Calculated properties

[PBEsol] MgCd2SeTe2 (Cm): theoretical smallest direct gap = 0.990 eV
[PBE] LiScAs2O7 (C2), +1.2% uniaxial strain parallel to [100]: theoretical smallest direct gap = 3.659 eV
[HSE06@PBE] Na2AgI3 (P-3m1), +1.6% biaxial strain in the (0001) plane, other dimensions held: theoretical smallest direct gap = 3.530 eV
[BLYP] LuGaYN3 (Imm2), at 12 gigapascals: theoretical smallest direct gap = 1.883 eV
[PBE0@PBE] Y2AlBN4 (Cm): theoretical smallest direct gap = 4.072 eV
[HSE06@PBE] Al2PAs (P3m1), -4.5% biaxial strain in the (11-20) plane, other dimensions held: theoretical smallest direct gap = 2.553 eV
[revPBE+D3] Cd6SSe2Te3 (Cm), (001) in-plane biaxial strain of -2.25%, no out-of-plane cell relaxation: theoretical smallest direct gap = 0.441 eV
[r2SCAN] InGaSeTe (R3m) (remark: doubtful: the gap is so narrow that the bands may be crossed or inverted): theoretical smallest direct gap = 0.133 eV